Calculated properties

- InAl7As8 (space group R3m): OFR2 calculated largest energy gap near the Fermi level 1.086 eV, calculated ε(lowest unoccupied) − ε(highest occupied) 1.086 eV
- Ga$_4$P$_3$As (space group Cmc2$_1$), point defect As$_{\mathrm{P}}^{0}$ (site 1 of 2), 32-atom cell: DD-PBE0 calculated largest energy gap near the Fermi level 1.715 eV, calculated ε(lowest unoccupied) − ε(highest occupied) 1.715 eV; vs experimental value: GaP0.75As0.25 (alloy, F-43m): band gap 2.12 eV (300 K, indirect, single-crystal epitaxial film, optical measurement)